Computed values

r2SCAN+rVV10 run on 4Hc-TaSe₂ finished: shear modulus μ = 28.2 GPa, Young's modulus of elasticity = 70.5 GPa, Poisson's ratio σ = 0.25, density ρ = 8.41 g/cc, hydrostatic bulk modulus = 35.6 GPa, universal anisotropy index (5G_V/G_R + K_V/K_R − 6) = 4.7 [observed: TaSe2 (phase not stated): bulk modulus 44 GPa; TaSe2 (α): density 8.6 g/cm³]
r2SCAN+rVV10 run on Y3In3ZrSe8 (space group R-3m) finished: shear modulus μ = 25.1 GPa, Young's modulus of elasticity = 61.3 GPa, Poisson's ratio σ = 0.22, density ρ = 5.14 g/cc, hydrostatic bulk modulus = 36.5 GPa, universal anisotropy index (5G_V/G_R + K_V/K_R − 6) = 0.53
r2SCAN run on hexagonal HfFeSi (space group P-62m, hexagonal) finished: shear modulus μ = 101 GPa, Young's modulus of elasticity = 249 GPa, Poisson's ratio σ = 0.23, density ρ = 9.82 g/cc, hydrostatic bulk modulus = 156 GPa, universal anisotropy index (5G_V/G_R + K_V/K_R − 6) = 0.77
r2SCAN run on cubic Sc₁₂Co₆Al (space group Im-3, cubic) finished: shear modulus μ = 41.2 GPa, Young's modulus of elasticity = 104 GPa, Poisson's ratio σ = 0.27, density ρ = 4.25 g/cc, hydrostatic bulk modulus = 75.1 GPa, universal anisotropy index (5G_V/G_R + K_V/K_R − 6) = 0.00
r2SCAN+U run on rhombohedral CoTiO₃ (space group R-3, rhombohedral) finished: shear modulus μ = 76.8 GPa, Young's modulus of elasticity = 204 GPa, Poisson's ratio σ = 0.32, density ρ = 4.97 g/cc, hydrostatic bulk modulus = 191 GPa, universal anisotropy index (5G_V/G_R + K_V/K_R − 6) = 0.29 [observed: density 5 g/cm³ (rhombohedral, 298 K)]
r2SCAN run on orthorhombic Tl₂CrO₄ (space group Pnma, orthorhombic) finished: shear modulus μ = 8.4 GPa, Young's modulus of elasticity = 22.9 GPa, Poisson's ratio σ = 0.35, density ρ = 6.93 g/cc, hydrostatic bulk modulus = 25.7 GPa, universal anisotropy index (5G_V/G_R + K_V/K_R − 6) = 1.3 [observed: density 6.94 g/cm³]
r2SCAN run on dolomite-type Mg₀.₅Cd₀.₅CO₃ finished: shear modulus μ = 51.5 GPa, Young's modulus of elasticity = 134 GPa, Poisson's ratio σ = 0.30, density ρ = 4.14 g/cc, hydrostatic bulk modulus = 106 GPa, universal anisotropy index (5G_V/G_R + K_V/K_R − 6) = 0.99
r2SCAN run on tetragonal LaIrGa₅ (space group P4/mmm, tetragonal) finished: shear modulus μ = 55.6 GPa, Young's modulus of elasticity = 139 GPa, Poisson's ratio σ = 0.25, density ρ = 8.27 g/cc, hydrostatic bulk modulus = 91.9 GPa, universal anisotropy index (5G_V/G_R + K_V/K_R − 6) = 0.13